the gas-phase dissociative electron attachment e⁻ + SbO(OH) → Sb(OH)⁻ + O by PBE0-D3(BJ)//ωB97X-D3(BJ) (remark: not checked against measurements) -> thermodynamic threshold energy at 0 K 3.56 eV